With transition-state theory on r2SCAN+rVV10, we obtain for the reaction O-SiH2(NEt2)* + NH3 → O-SiH(NH2)(NEt2)* + H2 (co-reactant's ligand exchange; following O-H* + SiH2(NEt2)2 → O-SiH2(NEt2)* + HNEt2; the grafted Si is bonded to one O of the surface) on α-cristobalite SiO2(101) surface with 4.9 single silanol groups/nm² (lateral cell size 1.63 nm²) (remark: this method missed its lab check on barriers; a higher saddle may lie on the way) a log10 of the gas-surface reaction rate per available site (s⁻¹) at a reactant partial pressure of 1 Torr and 100 °C of -7.3, a log10 of the gas-surface reaction rate per available site (s⁻¹) at a reactant partial pressure of 1 Torr and 200 °C of -5.5, a log10 of the gas-surface reaction rate per available site (s⁻¹) at a reactant partial pressure of 1 Torr and 300 °C of -4.2, a log10 of the gas-surface reaction rate per available site (s⁻¹) at a reactant partial pressure of 1 Torr and 400 °C of -3.4, a lg(k/s⁻¹) for passage over the barrier from the adsorbed state at 100 °C of -5.3 and a lg(k/s⁻¹) for passage over the barrier from the adsorbed state at 200 °C of -1.7.